{"compound": "2H-silicon carbide", "space_group": "#186", "method": "at 0 K, r²SCAN", "largest clamped electro-optic coefficient [pm/V]": 0.55, "highest ratio of constant-strain n³r to relative permittivity along the field [pm/V]": 0.90, "constant-strain EO figure of merit n³r in the most favorable direction [pm/V]": 9.7}
{"compound": "CdIn2GeP4", "space_group": "I-42m", "method": "r²SCAN+rVV10", "shear modulus μ [GPa]": 36, "Young's modulus of elasticity [GPa]": 93}